First-principles data

- uncovered (111) face of Y2O3 in its bixbyite form, surface Y atom (bonded to 5 O, and to O of the adsorbate; 1.0 Å below the adsorbate-free surface's top heavy atom) beside reacted MoO2Cl2 (split into ClMoO2 (on O and Y) and Cl (on Y)), coverage 0.52 per nm²: r2SCAN+rVV10 (remark: other products may be lower) smallest bonded Y–O distance 2.16 Å, longest Y–O bond 2.41 Å, substrate–adsorbate bond distance d(Y–O) 2.43 Å